DFT results

Q: What does RPBE give for rhodium cluster (n = 5) on a bare RuO$_{2}$(110) substrate (adsorbed without reacting with the surface) (remark: the same calculation in r2SCAN+rVV10 missed its lab check; the slab's magnetism may be an artefact)?
A: The energy of the heaped or upright form less the flat-lying form is -1.43 eV.

Task: estimate the harmonic transition-state theory on r²SCAN+rVV10//rev-vdW-DF2 result for the reaction Ti(CH3CH(CH3)O)2* → Ti(CH3CH(CH3)O)(CH3C(CH3)O)* + H* on Al-terminated Al3Ti(110) (remark: the same calculation in rev-vdW-DF2 missed its lab check on barriers; may include the slab's own magnetism; the program warned about an electronic state; the barrier may be too low, as DFT didn't follow the whole path).
Answer: log10 of the backward rate constant in s⁻¹ (300 °C, per site at unit coverages) 10.2